DFT-HSE06 run on IrSiTe(100) (P2₁/c, #14), film thickness 11.5 Å finished: calculated minimum vertical band gap = 1.042 eV
DFT-r2SCAN run on Ag₂Cu₂TeO₆ (C2/m, #12) (remark: not the ground state) finished: cell parameter a = 5.611 Å, length of lattice vector b = 8.768 Å, c = 6.167 Å, calculated density = 6.238 g/cc, average nearest-neighbour interatomic distance = 1.987 Å, lattice parameter β (conventional cell) = 96.24 degrees
HSE12 run on Pt₆Cu₅Sb, (001) slab, ca. 12 Å thick, in the ordered crystal's own setting, outermost Cu sites occupied by Au finished: work function Φ = 5.42 eV
DFT-PBEsol run on Co3Pd5 (P4/mmm), Ir substituting for Co (site 2 of 2), 16.7% Ir finished: N(E) within ~0.4 eV of EF = 1.204 states/eV per atom, spin polarisation in the vicinity of the Fermi level = -50.59 %, total magnetization of the cell = 13.45 μ_B, maximum local spin moment = 1.991 μ_B
DFT-r2SCAN run on Co₂PdNi (P6̄m2, #187) finished: cell parameter a = 2.588 Å, c = 16.46 Å, calculated density = 9.841 g/cc, average nearest-neighbour interatomic distance = 2.478 Å, smallest interatomic separation = 2.439 Å
rigid-ion Morse (force field) run on Ba₂Sr₄TiO₈ (I4/mmm, #139) finished: G_Hill = 37.94 GPa, Hill-averaged Young's modulus = 95.78 GPa, largest normal-mode wavenumber at the simulation cell's Brillouin-zone center = 593.4 cm⁻¹, Poisson's ratio νH in the Hill approximation = 0.262, speed of sound (longitudinal, polycrystalline) = 4.944 km/s, aggregate shear-wave velocity VS = 2.807 km/s
vdW-DF-cx run on Li₂BaSiTe₄ (I4̄2m, #121), neutral Si-on-Li antisite defect (Si_Li), vs. pure elements, 32 atoms/cell (remark: doubtful: it includes the strain energy of another functional's geometry) finished: E_form = 3.50 eV
DFT-PBEsol run on ZnSnPBi (Cc, #9) finished: bulk modulus K = 52 GPa
SOGGA run on Ta₃Ni₄(100) (I4/mmm, #139), film thickness 7.8 Å finished: N(E) within ~0.2 eV of EF = 0.939 states/eV per atom
DFT (LDA) run on SrZn₁₁ (I4₁/amd, #141) finished: N(E) within ~0.4 eV of EF = 0.194 states/eV per atom
r2SCAN+SOC run on Ti₂Pt₂Pd(100) (P4/mbm, #127), film thickness 14.6 Å finished: work function Φ = 4.48 eV
DFT-PBEsol run on Ra₂AuO₃, (001) slab, ca. 13 Å thick, in the ordered crystal's own setting, outermost Ra sites occupied by Ba finished: N(E) within ~0.2 eV of EF = 0.071 states/eV per atom
DFT-PBEsol run on Sc₃Co₂Pd (P4/mmm, #123), neutral Sc-on-Co antisite defect (Sc_Co), vs. pure elements, 24 atoms/cell finished: E_form = 2.10 eV
DFT-r2SCAN run on SrNi₃O₄ (Pm3̄n, #223) finished: volume = 10.6 Å³ per atom
DFT-r2SCAN run on HfTi₂VO₈ (Cm, #8), neutral vacant O site (Va_O) (site 8 of 8), periodic cell with 36 atoms finished: total magnetization of the cell = 5 μ_B, maximum local spin moment = 1.406 μ_B
DFT-PBEsol run on K₂LaO₆I (Fm3̄m, #225), neutral I interstitial (Iᵢ), vs. pure elements, 40 atoms/cell finished: E_form = 5.33 eV
MACE-MPA-0 (machine-learned potential) run on Ba₂LuBiO₆ (Fm3̄m, #225), neutral vacant Ba site (Va_Ba), vs. pure elements, 30 atoms/cell finished: E_form = 8.04 eV
DFT-PBEsol run on Lu6PS4 (Cmcm) finished: calculated electronic band gap = 0.00 eV
DFT-r2SCAN run on TaRu₃B (Pm3̄m, #221), neutral Ta interstitial (Taᵢ), vs. pure elements, 40 atoms/cell (remark: doubtful) finished: E_form = 4.85 eV
DFT-r2SCAN run on Ag₂B₂MnO₆ (R3̄, #148), Ge atom occupying a B lattice site (Ge_B), sublattice concentration 1/8 finished: total magnetization of the cell = 13 μ_B
MACE-MPA-0 (machine-learned potential) run on Li₃AlGa₂O₆(010) (Cm, #8), film thickness 4.6 Å finished: surface energy γ = 0.84 J/m²
DFT-HSE06 run on Cr2Pd9Sb (P4/mmm), neutral Sb-on-Pd antisite (site 1 of 4), 24-atom cell, from the pure elements (remark: doubtful: it includes the strain energy of another functional's geometry) finished: E_form = 1.92 eV
DFT-PBEsol run on Lu4Al3GaC4 (Cm) finished: speed of sound (longitudinal, polycrystalline) = 5.324 km/s, aggregate shear-wave velocity VS = 3.321 km/s, Debye characteristic temperature from elastic data = 442.8 K
DFT-PBEsol run on BaPdO₃ (C2/m, #12) finished: total (electronic + ionic) dielectric constant = 18.3
DFT-r2SCAN run on CdSnGe₂O₇ (Imma, #74), neutral Sn-on-Cd antisite defect (Sn_Cd), vs. pure elements, 44 atoms/cell finished: E_form = 1.49 eV
r2SCAN+SOC run on Sr2Au3Ag (Cm), neutral Ag vacancy, 24-atom cell finished: N(E) within ~0.4 eV of EF = 0.321 states/eV per atom
HSEsol+SOC run on Hf5ZrGa2O2 (Amm2) finished: calculated electronic band gap = 0.00 eV
DFT-r2SCAN run on Zr3Ni2PdAl3 (P-62m) finished: reflectance at 589 nm = 59.09 %, n at 589 nm = 3.757, extinction coefficient k at 589 nm = 3.755, n at 193 nm = 1.314, extinction coefficient k at 193 nm = 1.826
DFT-HSE06 run on Pt₉CuZn₂ (P4/mmm, #123), neutral Cu-on-Pt antisite defect (Cu_Pt) (site 1 of 4), vs. pure elements, 48 atoms/cell (remark: doubtful: it includes the strain energy of another functional's geometry) finished: E_form = 0.22 eV
DFT-r2SCAN run on Zn₂STe(112̄0) (R3m, #160), film thickness 6.1 Å finished: IP = 5.76 eV
DFT-PBEsol run on BaPtAuBi₂, (100) slab, ca. 10 Å thick, in the ordered crystal's own setting, outermost Bi sites occupied by P finished: work function Φ = 3.75 eV
DFT-r2SCAN run on Zn₆AgTi₇O₂₁ (P1, #1), pair arrangement: intermediate finished: total magnetization of the cell = 2 μ_B, maximum local spin moment = 0.706 μ_B, pair interaction energy E_int (negative values indicate attraction) = -0.299 eV